DFT results

Within DFT-PBE, YCd4PO4 (space group P4/mmm) (+0.8% (001) biaxial strain) is found to have an E_strain of 1.321 meV/atom and an average in-plane stress (σ_xx + σ_yy)/2 (tensile > 0) of 1.546 GPa.